{"compound": "protonolysis channel of the gas-phase MoCl5 + CH3C(O)OH reaction leading to Mo(CH3C(O)O)Cl4 + HCl", "method": "ωB97X-D3(BJ)", "distance between the newly bonded H and Cl atoms in the second product [Å]": 1.28, "Mayer's bond order for the new hydrogen-chlorine bond in the second-listed product": 0.99}
{"compound": "4H-SiC", "system": "Be incorporated on the Si sublattice next to an interstitial O atom, 4H polytype, charge -1, spin 1/2, on the quasi-cubic site of Si, about Cs symmetry, nucleus: C with 3 Si at 1.85 to 1.87 Å and 1 Be at 1.92 Å, 3.06 Å from the atom with the most spin", "method": "r2SCAN on HSE06 geometries", "remark": "in a test radical the isotropic part was over 25% off the all-electron value", "isotropic ¹³C hyperfine coupling constant [MHz]": 31.0, "dipolar ¹³C hyperfine coupling constant T (A∥ = a_iso + 2T) [MHz]": 3.00}
{"compound": "amorphous Ga-Zn oxide (Ga:Zn = 1:2)", "system": "O atom (bonded to 2 Ga and 1 Zn at 1.83 to 2.05 Å), defect-free, quenched sample 5", "method": "HSE06 on r2SCAN geometries", "remark": "such values missed their lab check; a learned potential made the glass", "nuclear quadrupole coupling constant C_Q of ¹⁷O [MHz]": 4.65}
{"compound": "trigonal V2N", "space_group": "P-31m, trigonal", "system": "Zn incorporated on the vanadium sublattice, rich limits set by the pure elements or spontaneous vacancies, ignoring other compounds", "method": "optB86b-vdW on r2SCAN geometries", "remark": "not checked against measurements", "Zn impurity formation energy in the V-rich limit, referenced to bulk Zn [eV]": 2.68, "Zn impurity formation energy in the N-rich limit, referenced to bulk Zn [eV]": 1.04}
{"compound": "MoSi2", "space_group": "I4/mmm", "system": "B trapped at a vacancy of Si, B next to 5 Si and 5 Mo, including the vacancy's formation, B taken from B2H6 with release of H2, removed Si referred to the pure element", "method": "PBEsol on rescaled r2SCAN geometries", "remark": "not checked against measurements; vacancy energies converge slowly with the cell's size in this crystal", "energy of solution ΔE_sol (ZPE not included) [eV]": 1.77, "impurity solution energy after r2SCAN zero-point correction [eV]": 1.40}
{"compound": "zinc-blende GaAs", "space_group": "F-43m", "system": "As on Ga's site next to a vacancy of Ga, charge -2, spin 1/2, about Cs symmetry, nucleus: Ga with 4 As at 2.45 to 2.46 Å, 6.11 Å from the atom with the most spin, mean of 2 alike", "method": "r2SCAN on HSE06 geometries", "remark": "the isotropic part lacks core polarization; in a test radical the isotropic part was over 25% off the all-electron value", "isotropic hyperfine parameter a(⁶⁹Ga) [MHz]": 58.1, "⁶⁹Ga anisotropic hyperfine parameter b (A∥ = a + 2b) [MHz]": 1.71}
{"compound": "InGaZnO4 (amorphous, quench rate = 3 K/ps)", "system": "Ga atom (bonded to 4 O at 1.80 to 1.88 Å), defect-free, quenched sample 6", "method": "r²SCAN", "remark": "such values missed their lab check; a learned potential made the glass", "nuclear quadrupole coupling constant C_Q of ⁷¹Ga [MHz]": 18.2, "EFG asymmetry parameter η": 0.18}
{"compound": "a single Zn adatom at an A step (with a square microfacet) of Ni(111)", "method": "RPBE", "nearest-neighbor Ni distance at the step foot [Å]": 2.48, "Bader atomic charge at the step foot [e]": 0.23, "Hirshfeld spin moment, absolute value, at the step's foot [μ_B]": 0.06}
{"compound": "the gas-phase insertion ScCp2Cl + SiCl2 → Sc(SiCl3)Cp2", "method": "ωB97X-D3(BJ)", "remark": "the bond is only partly broken in the product", "d(Sc–Cl) of the broken bond in the product [Å]": 2.64, "product Mayer bond order for the broken scandium–chlorine bond": 0.47, "length of the new scandium–silicon bond in the reaction product [Å]": 2.63, "Mayer bond order of the new Sc-Si bond in the product": 0.68, "length of the new silicon–chlorine bond in the reaction product [Å]": 2.23, "Mayer bond order of the new Si-Cl bond in the product": 0.76}
{"compound": "hydroxylated α-Al2O3(0001), with 15.3 bridging OH per nm²", "system": "C atom (in a molecule with no bond to the surface; bonded to 3 H and C; one of 2 alike) of intact adsorbed acetylacetone (enol), coverage 0.73 per nm²", "method": "PBEsol ΔSCF on r2SCAN+rVV10 geometries", "remark": "not checked against measurements", "C 1s binding energy shift referenced to gas-phase 2,4-pentanedione (C bonded to 3 H and C), mean over 2 such atoms [eV]": -1.28}
{"compound": "(101) surface of α-cristobalite SiO2 with 4.9 Q³ silanols/nm²", "system": "band of the O-H stretch of weakly hydrogen-bonded OH bonded to Si (the lower in wavenumber of 2 such; 3 modes per cell) at the reacting site before the step O-H* + Si(nPr)(OMe)3 → O-Si(nPr)(OMe)2* + MeOH, 1.6 nm² cell", "method": "r2SCAN+rVV10", "average length of the stretching bonds [Å]": 0.968, "k∥ (Cartesian, interatomic, along the bond) [eV/Å²]": 47.1, "d(H···O) [Å]": 2.30}
{"compound": "dissociation of adsorbed H2O into adsorbed OH and H on F-precovered Rh(111) (11.9 F atoms per nm²)", "system": "1.01 nm² cell", "method": "optB88-vdW//rev-vdW-DF2", "remark": "the same calculation in rev-vdW-DF2 missed its lab check on clean surfaces' barriers", "forward activation barrier from the adsorbed reactant [eV]": 2.59, "reverse activation barrier from the separately adsorbed products [eV]": 0.54, "transition-state level on the energy profile, with the gas-phase reactant as zero [eV]": 1.07, "TS energy shift, covered minus clean surface, gas-referenced [eV]": 0.64}
{"compound": "cubic SrTiO3 (Pm-3m) with Nb on 12.5% of the Ti sites (2.1×10²¹ cm⁻³)", "system": "periodic array of neutral dopants, at the undoped r2SCAN lattice, no spin-orbit coupling", "method": "r²SCAN", "remark": "the same calculation in HSE06 missed its lab check; forms that distort the whole host were lower", "εF − εv [eV]": 2.688, "electron optical mass [mₑ]": 0.744, "unscreened Drude plasma energy [eV]": 1.97}
{"compound": "hexagonal La2O3", "space_group": "P-3m1", "system": "Y on La's site next to a vacancy of O, charge -1, spin 1/2, on the O site with 6 La at a mean 2.73 Å, about C1 symmetry, nucleus: La with 7 O at 2.31 to 2.76 Å, 3.96 Å from the atom with the most spin", "method": "r2SCAN on HSE06 geometries", "remark": "this charge is never the stable one; the defect's images may have set the spin's place; the isotropic part lacks core polarization", "A_iso(¹³⁹La) [MHz]": 14.2, "¹³⁹La dipolar hyperfine term A_dip (A∥ = A_iso + 2A_dip) [MHz]": 0.21}
{"compound": "hexagonal NbSi2", "space_group": "P6_222, hexagonal", "system": "vacancy-assisted Re migration, on Nb's site, paired with a vacancy of Nb, rich limits set by the pure elements or spontaneous vacancies, ignoring other compounds", "method": "optB86b-vdW on r2SCAN geometries", "remark": "the same calculation in r2SCAN missed its lab check; diffusion in real samples may be far faster", "Q with thermal equilibrium vacancies (Nb-rich limit) [eV]": 8.42, "Q with thermal equilibrium vacancies (Si-rich limit) [eV]": 6.82}
{"compound": "orthorhombic Mo2C", "space_group": "Pbcn, orthorhombic", "system": "Hf dissolved, rich limits set by the pure elements or spontaneous vacancies, ignoring other compounds", "method": "RPBE on r2SCAN geometries", "remark": "the same calculation in r2SCAN missed its lab check", "equilibrium activation energy Q for diffusion via Mo vacancies in the Mo-rich limit, measured from its lowest-energy site [eV]": 5.02, "activation energy for Mo-vacancy-mediated diffusion at equilibrium under C-rich conditions, referenced to the most stable site [eV]": 4.75}
{"compound": "aqueous cleavage, by acid hydrolysis with H3O⁺, of the Y-O bond of Y(OH)2(H2O)-OSi(OH)3 in a cluster model of yttrium silicate", "system": "3 further explicit waters, etchant at 1 mol/L, hydrolysis", "method": "LC-ωPBE-D3(BJ)/SMD//B3LYP-D4", "remark": "this method missed its lab check; includes the metal's uptake of water; the metal may hold too few waters; forms with a further bridge, which can be much lower, were left out", "G(reactant complex) − G(separated reactants) at 25 °C [kJ mol⁻¹]": -93.7, "free energy of the product complex with respect to the isolated reactants at 25 °C [kJ mol⁻¹]": -78.7}
{"compound": "amorphous In-Zn-O with In:Zn = 1:1", "system": "O atom (bonded to 3 In; 3.46 Å from the defect) at an O vacancy holding two H (charge +2; as one H on metal and a hydroxyl; the missing O was bonded to 3 In and 1 Zn; nearest metals Zn at 1.8 Å, In at 2.2 Å, In at 2.3 Å, In at 2.8 Å and In at 3.0 Å)", "method": "LAK on r2SCAN geometries", "remark": "such values missed their lab check; a learned potential made the glass", "nuclear quadrupole coupling constant C_Q of ¹⁷O [MHz]": 5.21}
{"compound": "the gas-phase ion-pair formation e⁻ + ScEt2(NH2) → ScEt2⁺ (rearranged) + NH2⁻ + e⁻", "method": "ωB97M-V//ωB97X-D3(BJ)", "remark": "not checked against measurements", "0 K thermochemical limit for the reaction [eV]": 9.04}
{"compound": "the aqueous cleavage of the Si-N bond of SiF3-NHSiH3 (a cluster model of silicon nitride) by acid hydrolysis with H3O⁺", "system": "4 further explicit waters, etchant at 1 mol/L, associative path", "method": "PBE0-D3(BJ)/SMD//B3LYP-D4", "remark": "this method missed its lab check; probably too high, as the hydronium must stay beside the bond", "G(reactant complex) − G(separated reactants) at 25 °C [kJ mol⁻¹]": 23.8, "Gibbs free energy change at 25 °C from the separated reactants to transition state 1 (Si-O bond-forming step) [kJ mol⁻¹]": 41.2, "relative Gibbs energy of intermediate 1 (adduct, 25 °C, separated reactants = 0) [kJ mol⁻¹]": 34.5, "G(TS2, 2 H transfers) − G(separated reactants) at 25 °C [kJ mol⁻¹]": 30.6, "ΔG(IM2) relative to isolated reactants (adduct, T = 25 °C) [kJ mol⁻¹]": -3.2, "free energy of the product complex with respect to the isolated reactants at 25 °C [kJ mol⁻¹]": -36.9}
{"compound": "2H-WSe2", "system": "N incorporated on the Se sublattice next to N incorporated on the Se sublattice, 2H polytype, at the measured lattice, charge 0, Cs symmetry, local vibrational mode: the 7th highest of 8, mostly of atoms other than the defect's N and N, in a phonon gap", "method": "r²SCAN", "mode KE fraction on one W at 2.00 Å from defect N (higher of 2 values)": 0.12, "lower of the kinetic energy distribution (KED) fractions for the 2 tungsten atoms 2.00 Å from the defect's nitrogen": 0.11, "fraction of the mode's kinetic energy on a W atom 2.02 Å from the defect's N atom (largest fraction among 3 such atoms)": 0.10, "mode kinetic energy fraction on the larger contributor of 2 nearby Se atoms": 0.09, "normalised kinetic energy distribution (KED) weight of the Se atom contributing less to the mode out of 2 nearby": 0.08, "2nd largest fractional contribution to the mode kinetic energy among the 3 W neighbours 2.02 Å away from the N of the defect": 0.06}
{"compound": "H2S-covered zinc-blende ZnS(110) (one molecule per topmost Zn, degree of dissociation into SH and H equal to 1/3)", "system": "band of the rock of SH2 bonded to Zn (mixed with the wag of SH2 bonded to Zn; 3 modes per cell) at the reacting site before the step S-H* + MoO2Cl2 → S-MoO2Cl* + HCl, 1.2 nm² cell", "method": "r2SCAN+rVV10", "intensity-weighted band centre (harmonic) [cm^-1]": 601, "ω_harm (D in place of H) [cm^-1]": 431}
{"compound": "amorphous 1:1:4 indium-gallium-zinc oxide", "system": "O atom (bonded to 2 Ga and 1 Zn at 1.83 to 1.95 Å), defect-free, quenched sample 5", "method": "HSE06 on r2SCAN geometries", "remark": "such values missed their lab check; a learned potential made the glass; the sign means little, as η is near 1", "nuclear quadrupole coupling constant C_Q of ¹⁷O [MHz]": 3.94}
{"compound": "ZrS2", "space_group": "P-3m1", "system": "1T polytype, in tension along [0001], other stresses relaxed", "method": "rev-vdW-DF2", "remark": "not checked against measurements", "ε_eng at peak tensile stress [%]": 11.1}